Calculated properties

Within r2SCAN+rVV10, FeCH₃PO₃·H₂O (#4) is found to have an average QTAIM atomic volume of Fe of 9.8 Å^3, an average QTAIM atomic volume of H of 5.1 Å^3, an average QTAIM atomic volume of C of 12.9 Å^3, an average QTAIM atomic volume of P of 3.4 Å^3 and an average QTAIM atomic volume of O of 15.2 Å^3.

Within r2SCAN, HfZr2Sb3 (Cmcm) is found to have an average QTAIM atomic volume of Hf of 18.5 Å^3, an average QTAIM atomic volume of Zr of 16.5 Å^3 and an average QTAIM atomic volume of Sb of 29.7 Å^3.

Y₆ZnSe₅ (#12) was studied in r2SCAN, where its average QTAIM atomic volume of Y equals 16.4 Å^3, its average QTAIM atomic volume of Zn equals 32.8 Å^3 and its average QTAIM atomic volume of Se equals 32.1 Å^3.

Within r2SCAN, Bi₁₂O₁₆(AsO₄) (#197) is found to have an average QTAIM atomic volume of Bi of 20.5 Å^3, an average QTAIM atomic volume of As of 7.6 Å^3 and an average QTAIM atomic volume of O of 14.4 Å^3.

BaRhPd₂Ga₄ (#166) was studied in r2SCAN, where its average QTAIM atomic volume of Ba equals 29.2 Å^3, its average QTAIM atomic volume of Rh equals 16.7 Å^3, its average QTAIM atomic volume of Pd equals 20.8 Å^3 and its average QTAIM atomic volume of Ga equals 16.8 Å^3.

Within r2SCAN+U, Co₂O₃ (#61) is found to have an average QTAIM atomic volume of Co of 7.2 Å^3 and an average QTAIM atomic volume of O of 9.1 Å^3.

VPd₃Pt (#63) was studied in r2SCAN, where its average QTAIM atomic volume of V equals 9.7 Å^3, its average QTAIM atomic volume of Pd equals 15.3 Å^3 and its average QTAIM atomic volume of Pt equals 17.8 Å^3.

Ag₂Au₂Ge (#12) was studied in r2SCAN, where its average QTAIM atomic volume of Ag equals 16.7 Å^3, its average QTAIM atomic volume of Au equals 19.6 Å^3 and its average QTAIM atomic volume of Ge equals 16.1 Å^3.